First-principles data

| Compound | Space group | Method | Minimum optical phonon frequency ω_min at the Γ point (imaginary modes negative) [1/cm] |
|---|---|---|---|
| bct C | I4/mmm | GFN1-xTB (tight binding) | 758.3 |